Calculated properties

When an O atom (bonded to 2 In, 1 Ga and 1 Zn; 3.47 Å from the defect) at interstitial H (charge +1; as a hydroxyl; nearest metals Ga at 2.4 Å, Ga at 2.7 Å, Zn at 2.7 Å, Ga at 2.8 Å and Ga at 3.2 Å) in InGaZnO4 (amorphous) is calculated with LAK on r²SCAN geometries (remark: such values missed their lab check; a learned potential made the glass; includes a lasting rearrangement of the glass; the sign means little, as η is near 1), the ¹⁷O QCC (C_Q) is 3.95 MHz.